DFT results

Calculations on a neutral N interstitial in NbZn2Al [P4/mmm] (32-atom cell, from the pure elements) with r²SCAN yield a defect formation enthalpy ΔH_f of 0.80 eV.

Calculations on the v_Mo⁰ defect (site 4 of 4) in TaMo3 [P4/mmm, no. 123] (32-site supercell, μ_Ta at the Ta-rich limit) with optPBE-vdW (remark: doubtful: it includes the strain energy of another functional's geometry) yield a defect formation enthalpy ΔH_f of 2.95 eV.

Calculations on the v_La⁰ defect (next to 14 Ga and 2 Mg) in Mg2La3Ga9 [C2/m, no. 12] (28-atom supercell, referenced to the pure elements) with HSE06 (remark: doubtful: it includes the strain energy of another functional's geometry) yield a defect formation enthalpy ΔH_f of 3.07 eV.

With r2SCAN+SOC, we obtain for a neutral Y vacancy (site 2 of 2) in Y6Sb5Se [C2/m] (36-atom cell, from the pure elements) (remark: doubtful: it includes the strain energy of another functional's geometry) a defect formation enthalpy ΔH_f of 3.67 eV.

With PBEsol, we obtain for the v_N⁰ defect (site 3 of 3) in ordered Hf0.25Ti1.75N [Imm2, no. 44] (36-atom supercell, referenced to the pure elements) a defect formation enthalpy ΔH_f of 4.60 eV.

With r2SCAN+SOC, we obtain for the v_Mo⁰ defect in ordered W0.25Mo0.75 [Pm-3n, no. 223] (32-site supercell, μ_W at the W-rich limit) (remark: doubtful: it includes the strain energy of another functional's geometry) a defect formation enthalpy ΔH_f of 3.76 eV.

With LDA, we obtain for the Co_Ni⁰ defect in NiCo2Te4 [I4_1/amd, no. 141] (28-atom supercell, referenced to the pure elements) (remark: doubtful: it includes the strain energy of another functional's geometry) a defect formation enthalpy ΔH_f of 0.50 eV.

Calculations on the v_Si⁰ defect (site 1 of 7) in GeSi5 [C222, no. 21] (48-site supercell, μ_Si at the Si-rich limit) with LDA (remark: doubtful: it includes the strain energy of another functional's geometry) yield a defect formation enthalpy ΔH_f of 3.62 eV.

Calculations on the v_O⁰ defect in LaOH [F-43m, no. 216] (24-atom supercell, referenced to the pure elements) with r2SCAN+rVV10 yield a defect formation enthalpy ΔH_f of 6.80 eV.

With HSE06, we obtain for the v_I⁰ defect in a sheet of AcTlI (24-atom supercell, referenced to the pure elements) a defect formation enthalpy ΔH_f of 3.56 eV.

With HSE06, we obtain for the v_O⁰ defect (next to 1 Bi and 1 Sc) in ScBiO3 [P-1, no. 2] (30-atom supercell, referenced to the pure elements) (remark: doubtful: it includes the strain energy of another functional's geometry) a defect formation enthalpy ΔH_f of 3.42 eV.

Calculations on the Va_Se⁰ defect (site 3 of 4) in W3VS4Se4 [P3m1, no. 156] (36-atom supercell, referenced to the pure elements) with r²SCAN (remark: doubtful: it includes the strain energy of another functional's geometry) yield a defect formation enthalpy ΔH_f of 2.65 eV.

Calculations on the v_Zn⁰ defect in ZnNi2Se4 [I4_1/amd, no. 141] (28-atom supercell, referenced to the pure elements) with r2SCAN+rVV10 yield a defect formation enthalpy ΔH_f of 1.18 eV.

With WC, we obtain for the v_Y⁰ defect (next to 8 Mg and 6 Y) in Mg2Y3Sc [P4/mmm, no. 123] (54-atom supercell, referenced to the pure elements) (remark: doubtful: it includes the strain energy of another functional's geometry) a defect formation enthalpy ΔH_f of 1.70 eV.

With r²SCAN, we obtain for the v_Mo⁰ defect (site 1 of 2) in TaWMo2N4 [C2, no. 5] (24-atom supercell, referenced to the pure elements) a defect formation enthalpy ΔH_f of -1.55 eV.

Calculations on the Sb_Ga⁰ defect (site 6 of 6) in ordered Ga1.5Al0.5NSb [P1, no. 1] (32-atom supercell, referenced to the pure elements) with SCAN+rVV10 (remark: doubtful: it includes the strain energy of another functional's geometry) yield a defect formation enthalpy ΔH_f of 1.89 eV.